{"formula": "amorphous SiO2 with 4.1 OH per nm²", "case": "those unreacted O-H bonds that were held in place (1 per cell) around the step O-H* + (O)2Hf(NEtMe)2* → (O)3Hf(NEtMe)* + HNEtMe (earlier: Hf(NEtMe)4 binds at O-H and loses NEtMe as HNEtMe, then the grafted group loses NEtMe as HNEtMe to another O-H), 1.5 nm² cell", "xc": "finite-field PBEsol", "remark": "not checked against measurements; one small patch, and a learned potential made the glass; each bond is taken as a local mode", "total integrated IR intensity of their stretching bands before the step (out-of-plane polarization) [km/mol]": 0.0}